Computed values

[DFT (r2SCAN)] Sr5CaMg6 (space group Immm): average QTAIM atomic volume of Sr = 25.5 Å³, average QTAIM atomic volume of Ca = 19.3 Å³, average QTAIM atomic volume of Mg = 47.5 Å³
[DFT (r2SCAN)] Ti4Fe2Si5 (space group Ibam): average QTAIM atomic volume of Ti = 10.2 Å³, average QTAIM atomic volume of Fe = 11.8 Å³, average QTAIM atomic volume of Si = 17.1 Å³
[r²SCAN+rVV10] Na3PaGe2Se6 (space group C2/m): average QTAIM atomic volume of Na = 9.6 Å³, average QTAIM atomic volume of Pa = 20.1 Å³, average QTAIM atomic volume of Ge = 18.1 Å³, average QTAIM atomic volume of Se = 34.7 Å³
[DFT (r2SCAN)] barium oxide (BaO) (space group P6_3/mmc): average QTAIM atomic volume of Ba = 24.9 Å³, average QTAIM atomic volume of O = 17.2 Å³
[DFT (r2SCAN)] Cu6Zn3Al (space group P2_1/m): average QTAIM atomic volume of Cu = 13.2 Å³, average QTAIM atomic volume of Zn = 12.2 Å³, average QTAIM atomic volume of Al = 7.7 Å³
[DFT (r2SCAN)] CaAu4Zn2Al (space group R-3m): average QTAIM atomic volume of Ca = 13.7 Å³, average QTAIM atomic volume of Au = 24.9 Å³, average QTAIM atomic volume of Zn = 14.1 Å³, average QTAIM atomic volume of Al = 6.2 Å³
[DFT (r2SCAN)] hexagonal Y(OH)3 (space group P63/m): average QTAIM atomic volume of Y = 11.8 Å³, average QTAIM atomic volume of O = 13.4 Å³, average QTAIM atomic volume of H = 2.8 Å³
[r²SCAN+rVV10] NaBiMgBr6 (space group P-31c): average QTAIM atomic volume of Na = 9.9 Å³, average QTAIM atomic volume of Bi = 21.9 Å³, average QTAIM atomic volume of Mg = 5.9 Å³, average QTAIM atomic volume of Br = 39.1 Å³
[r²SCAN+U] Ni3Mn2Ti(PO4)6 (space group P1): average QTAIM atomic volume of Ni = 8.8 Å³, average QTAIM atomic volume of Mn = 8.8 Å³, average QTAIM atomic volume of Ti = 7.0 Å³, average QTAIM atomic volume of P = 2.8 Å³, average QTAIM atomic volume of O = 14.7 Å³
[r²SCAN+rVV10] Rb3NaAu2As2 (space group Pm): average QTAIM atomic volume of Rb = 28.0 Å³, average QTAIM atomic volume of Na = 12.6 Å³, average QTAIM atomic volume of Au = 32.0 Å³, average QTAIM atomic volume of As = 39.3 Å³
[r²SCAN+rVV10] Ba2SrB2S6 (space group C2/m): average QTAIM atomic volume of Ba = 27.4 Å³, average QTAIM atomic volume of Sr = 18.4 Å³, average QTAIM atomic volume of B = 4.4 Å³, average QTAIM atomic volume of S = 31.9 Å³
[DFT (r2SCAN)] Nb2Cu2GeSi (space group P4mm): average QTAIM atomic volume of Nb = 15.1 Å³, average QTAIM atomic volume of Cu = 11.8 Å³, average QTAIM atomic volume of Ge = 16.8 Å³, average QTAIM atomic volume of Si = 15.3 Å³
[DFT (r2SCAN)] MoSb2 (space group C2/m): average QTAIM atomic volume of Mo = 16.8 Å³, average QTAIM atomic volume of Sb = 23.8 Å³
[r²SCAN+rVV10] Sr3GeS4 (space group Pmm2): average QTAIM atomic volume of Sr = 18.6 Å³, average QTAIM atomic volume of Ge = 20.9 Å³, average QTAIM atomic volume of S = 32.7 Å³
[DFT (r2SCAN)] Cm6TeO12 (space group R-3): mean Bader volume per curium atom = 17.5 Å³, average QTAIM atomic volume of Te = 9.0 Å³, average QTAIM atomic volume of O = 14.2 Å³
[r²SCAN+U] Rb5Pu2F12 (space group C2/m): average QTAIM atomic volume of Rb = 26.1 Å³, average QTAIM atomic volume of Pu = 16.1 Å³, average QTAIM atomic volume of F = 16.0 Å³